DFT results

According to PET-OMat-S (machine-learned potential), Al4CoNiRh2 (P4mm) has an energy of formation of -0.8 eV/atom.
At the HSE06 level, ordered Cs0.4Na0.2Li0.4Br (P1) (ordered P1 structure) (remark: doubtful: it includes the strain energy of another functional's geometry) shows an energy relative to the C2/m order of 21.25 meV/atom.